Simulation summary

Within LDA, tetragonal Sr3CaCu2Sb2 (space group P-4m2) is found to have an excess enthalpy over a mechanical mixture of Fm-3m Sr2CuSb and Fm-3m Ca2CuSb of 9.050 meV atom⁻¹.

tetragonal SrCa3Cu2Sb2 (space group P-4m2) was studied in LDA, where its excess enthalpy over a mechanical mixture of Fm-3m Sr2CuSb and Fm-3m Ca2CuSb equals 8.599 meV atom⁻¹.